In-Zn-O in the amorphous phase (In:Zn at. ratio 2:1), O atom (bonded to 3 In; 2.51 Å from the defect) at an O vacancy (charge +2; the missing O was bonded to 3 In and 1 Zn; nearest metals Zn at 2.0 Å, In at 2.4 Å, In at 2.5 Å, In at 2.6 Å and In at 3.3 Å) / DFT-r2SCAN (remark: not checked against measurements; a learned potential made the glass; without the cell's charged background, about 0.2 eV higher per unit of positive charge; with the core hole its sign may differ) / initial-state O 1s binding-energy shift (relative to its element's mean in the defect-free film) 0.13 eV / initial-state O 1s binding-energy shift (relative to the same atom without the defect) 0.56 eV
clean Ru(0001), ordered monolayer of the carboxylic acid C12H22O2 (R-COOH → RCOO* + ½ H2, R = undec-10-enyl), packing density 3.97 molecules/nm², 1 per supercell / rev-vdW-DF2 (remark: this kind of calculation missed its lab check; such tilts were far too large) / tilt of the tails from the surface normal 45 degrees
single interstitial Sn atom in a-Zr2Al2O7, EF − E_VBM = Eg/2 / HSE06 on r2SCAN geometries (remark: not checked against measurements; a learned potential made the glass) / most stable charge state 4 e
Fe on Ga's site with added H near the interface of SiO2 on the polar faces of GaN, 3.2 Å into the GaN from its (0001) gallium-face interface with SiO2 (interface 1) / DFT-HSE06 (remark: one site in one model; its depth differs with its charge; not checked against measurements) / transition level above valence band of GaN (+1/0) 1.10 eV
amorphous In-Ga-Zn-O (In:Ga:Zn = 10:1:1), In atom (bonded to 4 O; to 5 O without the defect; 2.51 Å from the defect) at an O vacancy holding two H (charge +2; as one H on metal and a hydroxyl; the missing O was bonded to 3 In and 1 Ga; nearest metals Ga at 1.8 Å, In at 2.2 Å, In at 2.5 Å, In at 2.8 Å and In at 3.6 Å) / DFT-r2SCAN (remark: such values missed their lab check, which had only other elements; a learned potential made the glass; includes a lasting rearrangement of the glass) / quadrupole coupling C_Q of ¹¹⁵In 252 MHz / field-gradient asymmetry η 0.49
elementary step SiCl4* → SiCl3* + Cl* on CoSi(100) (Co/Si termination, Si precoverage 13.7 nm⁻²), slab area 1.17 × 10⁻¹⁴ cm² per cell / optB88-vdW//rev-vdW-DF2 (remark: the same calculation in rev-vdW-DF2 missed its lab check on clean surfaces' barriers; the saddle is mainly another motion than the bond's breaking) / activation barrier from the adsorbed reactant 0.58 eV / energy of the transition state relative to the gas-phase reactant 0.02 eV
polar orthorhombic (Pca21) Hf0.25Zr0.75O2 with La on 6.25% of the cation sites and compensating vacancies on 1.56% of the O sites, stress-free, one quasi-random Zr23Hf7La2O63 cell, uniform polarization reversal with the polar and spacer layers swapping roles / DFT-r2SCAN (remark: not checked against measurements) / switching barrier 39.6 meV per formula unit / energy of the reversed state relative to the start, with the dopants left in place 24.0 meV per formula unit / spontaneous polarization (half the charge switched along c) 43.5 μC/cm²
clean Mo(110), F atom (bonded to C, and to Mo of the surface; one of 2 alike) of intact adsorbed CF3, areal coverage of 0.89 per square nanometer / RPBE ΔSCF on r2SCAN+rVV10 geometries (remark: its lab check passed, but had no case like this) / core-level F 1s binding energy (from the Fermi level, calibrated to one measured line) 686.27 eV
SiOCN glass (H atomic fraction 11%, model stoichiometry Si40O40N18C10H14), reaction Si-O + CH3OH → Si-OCH3 + H-O of one molecule with one Si-O bond, for cleavage of one 1.63 Å bond selected for a low transition-state energy, where the attacked Si has 4 O neighbors and the departing O has 2 Si neighbors, with an Si–O–Si angle of 144° / r2SCAN+rVV10 (remark: the glass is a bond-switching model) / computed gap of the cell at Γ (before the molecule comes) 4.68 eV / computed gap of the cell at Γ (with the molecule beside it, before it reacts) 4.63 eV / computed gap of the cell at Γ (at the transition state) 4.64 eV / computed gap of the cell at Γ (in the product) 4.65 eV
SiCl4* → SiCl3* + Cl* on Si-terminated C54-TiSi2(111) with preadsorbed CH3CH(CH3)O at 3.7 nm⁻², slab area 1.36 × 10⁻¹⁴ cm² per cell / optB88-vdW//rev-vdW-DF2 (remark: the same calculation in rev-vdW-DF2 missed its lab check on clean surfaces' barriers; the surface itself rearranges; the barrier may be too low, as DFT didn't follow the whole path) / activation barrier from the adsorbed reactant 0.84 eV / energy of the transition state relative to the gas-phase reactant 0.15 eV
Pca2₁ Hf0.5Zr0.5O2 with 3.12% Be on cation sites, compensated by vacancies on 1.56% of O sites, Zr16Hf15BeO63 SQS (one configuration), (001) film strained biaxially by -2%, collective polarization reversal with role reversal of polar and spacer layers / DFT-PBEsol (remark: not checked against measurements) / switching barrier 52.8 meV per formula unit / energy of the reversed state relative to the start, with the dopants left in place 13.5 meV per formula unit / spontaneous polarization (half the charge switched along c) 53.5 μC/cm²
single O atom inserted into amorphous Pd80Si20, in one cell, at the most stable site, with nearby atoms Si 1.65, Pd 2.22, Pd 2.23, Pd 2.33 Å away, without zero-point energy / PBEsol on rescaled r2SCAN geometries (remark: not checked against measurements; a learned potential made the glass) / solution energy at the most stable site (per atom, from triplet O2 gas) -0.66 eV
O-site Cl dopant in low-density a-InGaZnO4 (5.53 g/cc), site of an O atom bonded in the pristine cell to Zn at 2.07 Å, In at 2.09 Å, In at 2.15 Å, Zn at 2.17 Å, n-type limit (EF at the CBM), references ½Cl2 and ½O2 / HSE06 (relaxed in HSE06) (remark: a learned potential made the glass; not checked against measurements; one site in one model; includes a lasting rearrangement of the glass) / formation energy (charge +1) 1.66 eV
wurtzite AlN, pair made of Al-site B and Al-site Y (BAl–YAl), charge +1, spin 1/2, about Cs symmetry, nucleus: Al with 4 N at 1.85 to 1.91 Å, 1.91 Å from the atom with the most spin, mean of 2 alike / PBEsol on HSE06 geometries (remark: the sign means little, as η is near 1) / quadrupole coupling eQVzz/h of ²⁷Al 4.27 MHz
rhombohedral LaAlO3 (R-3c), F on O's site next to a vacancy of Al, charge -2, atom: Al with 5 O at 1.83 to 1.90 Å and 1 F at 1.87 Å, 1.9 Å from the defect / r2SCAN ΔSCF (remark: such values missed their lab check, which had only other elements) / core-level Al 2p binding-energy shift (relative to the perfect crystal) 0.11 eV / initial-state part of the Al 2p shift (relative to the perfect crystal) 0.07 eV / final-state (screening) part of the Al 2p shift (relative to the perfect crystal) 0.04 eV
AlH(CH3)2* on Al/Ir-terminated IrAl(110) with Ir* preadsorbed at 15.6 nm⁻², slab area 1.02 × 10⁻¹⁴ cm² per cell / r2SCAN+rVV10//rev-vdW-DF2 (remark: the same calculation in rev-vdW-DF2 missed its lab check on clean surfaces; a bond is so stretched that an adsorbate may be little more than its pieces; a pose with a barely broken bond is lower; an adsorbed state may be short-lived; it may split as it lands) / adsorption energy (negative if bound) -3.77 eV
the aqueous cleavage of the Si-N bond of SiF3-NHSiH3 (a cluster model of silicon nitride) by acid hydrolysis with H3O⁺, 6 further explicit waters, etchant at 1 mol/L, associative path / LC-ωPBE-D3(BJ)/SMD//B3LYP-D4 (remark: this method missed its lab check; the change with temperature is unreliable; ωB97M-V's Si-N barriers are far below those from measured etch rates) / log10 of the Eyring rate per bond in s⁻¹ (80 °C, 1 mol/L of etchant) 5.5 / log10 of the Eyring rate per bond in s⁻¹ (160 °C, 1 mol/L of etchant) 5.1
chlorine-passivated Si(100)-2×1 surface with one chlorine atom on each dimer atom, etch step ClF3(g) → ClF (near the surface, with no covalent bond to it) + F (held as an anion, near the surface but with no covalent bond to it) + F (on the site's own Si), with the surface's Si-Si parted (the first reaction of ClF3 near the Si-Si dimer bond of (*Si)2(*SiCl)SiCl), simulation box with 1.18 nm² in-plane area / HSE06-D3(BJ)//r2SCAN+rVV10 (remark: not checked against measurements; the path was followed in a higher electronic state) / reaction energy (from the separated reactants to the product) -0.72 eV
periclase (MgO), Mn interstitial migration, path: the lowest for long-range travel, charge +2 / DFT-r2SCAN (remark: a rival form or path lies close; the supercell may bias an open shell's anisotropy; not checked against measurements) / migration barrier at a hydrostatic volume change of -1.5% 0.677 eV / migration barrier at a hydrostatic volume change of +1.5% 0.668 eV / migration barrier at -2% biaxial strain in the (001) plane in the most favourable orientation 0.547 eV / migration barrier at +2% biaxial strain in the (001) plane in the most favourable orientation 0.330 eV / migration barrier at -1% strain under uniaxial stress along [110] in the most favourable orientation 0.618 eV / migration barrier at +1% strain under uniaxial stress along [110] in the most favourable orientation 0.539 eV
zinc blende Zn0.67Mg0.33O with Sc on 8.33% of the cation sites and compensating vacancies on 4.17% of the cation sites, stress-free, one quasi-random Zn26Mg16Sc4O48 cell / DFT-r2SCAN (remark: the same calculation in HSE06 missed its lab check) / computed band gap (counting any defect levels) 1.90 eV
zincblende AlAs (F-43m), In interstitial (In_{i}), lowest-energy structure on the migration pathway / DFT-r2SCAN (remark: a rival form or path lies close; not checked against measurements) / relaxation volume (charge +1, Fermi level at the valence band top) 24.9 Å³ / relaxation volume (charge +1, Fermi level at the conduction band bottom) 21.8 Å³
Re-segregated Mo(110)/wz-AlN(000-1) coincidence interface, N-terminated, one solute atom per 0.84 nm², with AlN strained 1.4% and -0.6% to fit a 6:5 surface-cell match at 19.5° rotation / DFT-PBEsol (remark: the same calculation in r2SCAN missed its lab check; an idealized interface, with no sites tried inside the AlN; includes a transfer of charge that parted faces wouldn't have) / Rice-Wang change in the work of separation per solute atom (negative if embrittling) (solute on the AlN fracture surface) -0.95 eV
amorphous In-Ga-Zn-O (In:Ga:Zn = 1:3:6), O atom (bonded to 1 In, 1 Ga and 2 Zn; to 1 Ga and 2 Zn without the defect; 3.55 Å from the defect) at interstitial H (charge -1; as a hydroxyl; nearest metals Zn at 2.5 Å, Ga at 2.5 Å, Zn at 2.5 Å, Ga at 2.7 Å and Zn at 3.0 Å) / LAK on r2SCAN geometries (remark: such values missed their lab check; a learned potential made the glass; metals trap two of the electrons, and in HSE06 such forms are almost never as stable as charge +1; includes a lasting rearrangement of the glass) / quadrupole coupling C_Q of ¹⁷O -2.28 MHz
hydroxylated α-Al2O3(0001) with 5.1 terminal OH and 5.1 bridging OH per nm², reaction O-H* + SiH(NMe2)3 → O-SiH(NMe2)2* + HNMe2 (first ligand exchange), slab model with a 1.37 nm² lateral cell / HSE06-D3(BJ)//r2SCAN+rVV10 (remark: r2SCAN+rVV10 missed its lab check on barriers; a lower path may exist) / activation barrier (from the adsorbed state) 1.03 eV / transition-state energy (relative to the separated reactants) -0.06 eV / reverse barrier (from the adsorbed products) 1.57 eV / overall barrier (largest rise from any state to a later one, desorption included) 1.03 eV
CH3N(CH2)CH2CH2N(CH3)CH3 adsorbed on Al/Co-terminated CoAl(110) precovered with 2.2 I per nm², 0.91 nm² cell / r2SCAN+rVV10//rev-vdW-DF2 (remark: the same calculation in rev-vdW-DF2 missed its lab check on clean surfaces; the slab's lower magnetic state isn't used) / formation energy (against CH4(g), NH3(g) and H2(g)) 5.13 eV / change in adsorption energy from the clean surface (positive if weaker) -0.09 eV
SnO2 in the amorphous state, reaction Sn-O + NH3 → Sn-NH2 + H-O of one molecule with one Sn-O bond, avg. over 3 typical bond sites / r2SCAN on r2SCAN+rVV10 geometries (remark: the same calculation in r2SCAN+rVV10 missed its lab check on reaction energies; a learned potential made the glass; the search is unsure in glasses with a metal; at some sites the attacked bond doesn't fully break; at some sites it includes a lasting rearrangement of the glass) / reaction energy (from the free gas and the empty glass, negative if favourable) 2.30 eV
oxidative attack of peracetic acid on the Si–Ge bond of Si(GeH3)(OH)F–GeH3 (a cluster mimicking SiGe) in aqueous medium, multistep oxidation in 1 M etchant with 3 extra explicit solvent waters / PBE0-D3(BJ)/SMD//B3LYP-D4 (remark: this method missed its lab check; the change with temperature is unreliable; ωB97M-V's barriers for Ge and SiGe are far above those from measured etch rates) / log10 of the Eyring rate per bond in s⁻¹ (80 °C, 1 mol/L of etchant) 3.1
the gas-phase oxidative addition Rh(EtCp) + H2O → RhH(EtCp)(OH) / r2SCAN-D4//ωB97X-D3(BJ) (remark: the same calculation in ωB97M-V missed its lab check on transition metals' reaction enthalpies) / reaction enthalpy at 298 K -165.0 kJ/mol
one extra Ir atom in porous carbon-doped silicon oxide (SiCOH) with two methyl groups for each three Si, defect charge +2, EF at mid-gap, mean over cells (lowest-energy site in each) / HSE06 on r2SCAN geometries (remark: not checked against measurements; the glass is a bond-switching model) / solution energy (against a free Ir atom) 0.85 eV
B4 ZnO, pair made of O-site N and O-site S (NO–SO), charge 0, spin 1/2, about Cs symmetry, nucleus: N with 4 Zn at 1.97 to 1.98 Å, part of the defect and with the most spin / r2SCAN on HSE06 geometries (remark: in a test radical the isotropic part was over 25% off the all-electron value) / isotropic ¹⁴N hyperfine coupling a 42.5 MHz / axial ¹⁴N hyperfine coupling b (A∥ = a + 2b) 29.2 MHz
a single Co adatom on one layer of pseudomorphic Rh on Cu(111) / DFT-PBEsol (remark: the added element's arrangement is assumed) / distance to the nearest Rh atom (at the easiest hop's saddle) 2.31 Å / height above the clean surface's outermost atom (at the easiest hop's saddle) 1.82 Å / Bader charge (at the easiest hop's saddle) 0.37 e / magnitude of its Hirshfeld spin moment (at the easiest hop's saddle) 2.10 μB
the reaction Rh(CH2CHCH2)(CO)2* → Rh(CH2CHCH)(CO)2* + H* on Si-terminated MnP-type RhSi(011) (axes b < a < c) precovered with 12.6 Si per nm², 1.58 nm² cell / harmonic transition-state theory on RPBE//rev-vdW-DF2 (remark: an adsorbed state may be short-lived; the surface itself rearranges; the search may have missed a lower arrangement of the layer; may be too fast, as any rise to the separated fragments isn't counted) / log10 of the forward rate constant in s⁻¹ (200 °C) -0.4 / log10 of the forward rate constant in s⁻¹ (300 °C) 1.9 / log10 of the forward rate constant in s⁻¹ (400 °C) 3.6